[DFT-r2SCAN] Ag13Cu4Te3I15 (010) [Pmm2], slab: large: meta-GGA (r2SCAN) adsorption energy for *H = -0.18 eV, CO adsorption energy (r2SCAN) = -0.78 eV, r2SCAN adsorption energy of H relative to that of CO = 0.60 eV
[DFT-r2SCAN] Co4IrPd4 [C2/m]: largest local moment = 2.21 μ_B, magnetisation μ0M = 1.01 T, magnitude of the spin polarization at the Fermi level = 59 %, energetic preference for ferromagnetism over the lowest-lying alternative ordering = 40.3 meV per magnetic atom
[DFT-r2SCAN] Cr2TiN2H [P-3m1]: volumetric mass density = 5.68 g/cm^3, energy above the lowest-energy combination of other phases = 90 meV atom⁻¹, cohesive energy per atom = 4.77 eV per atom, total DOS at the Fermi energy = 0.40 per eV per atom
[SCAN] LiY2Ru [P4/mbm]: V/N = 21 Å3/atom
[DFT-r2SCAN] Be3ZnGa4As4Te4 [P222_1]: heat of formation = -0.4 eV per atom
[DFT-r2SCAN] LaPbGe (150) [Cmcm]: surface energy γ = 0.6 J/m2
[DFT-r2SCAN] Bi2S3 [R-3m]: magnetic moment per atom = 0.0 μ_B/atom
[DFT-HSE06] La2ZnO4 [P42/ncm]: calculated Eg = 3.3 eV
[DFT-HSE06] Rb2Si4O9 [P31m]: calculated smallest direct band-gap energy Eg,dir = 5.27 eV
[the study of doping limits (r²SCAN, against HSE06's band edges)] Tb3BiO7 [Cmcm]: p-type doping limit relative to the valence band maximum = 1.06 eV, n-type doping limit below the conduction band minimum = 0.83 eV
[DFT-PBEsol] YPt4Ge3 [P4/mmm]: magnetic moment per atom = 0.0 μ_B/atom
[DFT-r2SCAN] Ta3NbO4(AsO4)4 [P4], V_{O}⁰ defect, O-rich: defect formation enthalpy ΔHf = 2.4 eV